DFT results

* Rb2AsOF5 (I4mm), (100) surface, 8.9 Å film: hybrid DFT (HSE06) computed smallest direct gap 5.379 eV
* ilmenite-type MgGeO3, W_Ge, 1 of 8 replaced: DFT (r2SCAN) (remark: doubtful: the run may have ended in a false, metastable or unconverged electronic or spin state) substitution energy 1.28 eV
* In2S2Se(001) slab (#15), t_film = 8.9 Å: DFT-PBEsol ionization energy 6.40 eV
* HfZrCu3 (Cmcm), (010) surface, 12.6 Å film: LDA+SOC work function 3.64 eV
* Fe13Ge3 (#221), Cu_Ge, 1 of 6 replaced: DFT (r2SCAN) mean distance from the doped site to its 8 nearest neighbours 2.487 Å, change in volume per atom -0.071 %
* ε-InSe (P-6m2), Cr substituting for Se (site 1 of 2), 1 in 16: r2SCAN+rVV10 lattice constant a 4.012 Å, lattice constant c 16.33 Å, mean distance from the doped site to its 3 nearest neighbours 2.834 Å, change in volume per atom -3.321 %
* Ti4SiBi2, (101) film, about 9 Å thick (on the ordered crystal's own axes): hybrid DFT (HSE06) density of states within about 0.2 eV of the Fermi level 0.629 states/eV per atom
* YAgSe2(100) slab (#113), t_film = 9.9 Å: TASK electron affinity 3.74 eV
* La7Bi2SbN2 (I4/mmm), neutral La vacancy (site 1 of 3), 24-atom cell, from the pure elements: MACE-MPA-0 (machine-learned potential) formation energy 0.07 eV
* Y3Sc3RhSi2 (#189): DFT (r2SCAN) lattice constant a 7.481 Å, lattice constant c 4.201 Å, density 4.573 g/cm³, mean distance to the nearest neighbour 2.903 Å, mean distance from Si to its 9 nearest neighbours 3.018 Å
* Sc3HfC2Sb2(11-20) slab (#156), t_film = 6.7 Å: DFT-PBEsol work function 3.54 eV
* In2Ga2As3Sb (Pmm2), neutral Sb-on-Ga antisite (next to 2 As and 2 Sb), 32-atom cell: rVV10 (remark: doubtful) net spin moment of the cell 0.498 μB, largest spin moment on one atom 0.066 μB
* LiMnPt2Sn2 (#115): DFT (LDA) density of states within about 0.4 eV of the Fermi level 0.602 states/eV per atom, spin polarisation near the Fermi level -21.93 %, largest spin moment on one atom 3.518 μB
* LaAuAl (Imm2): HSE12s density of states within about 0.2 eV of the Fermi level 0.478 states/eV per atom
* BaSrGeSe4 (#11), Te_Se (site 2 of 3), 1 of 16 replaced: hybrid DFT (HSE06) lattice constant a 7.175 Å, lattice constant b 7.117 Å, lattice constant c 8.878 Å, mean distance from the doped site to its nearest neighbour 2.567 Å, change in volume per atom 1.316 %
* Co6HfZr2Si6 (#139): SevenNet-l3i5 (machine-learned potential) formation energy -0.81 eV/atom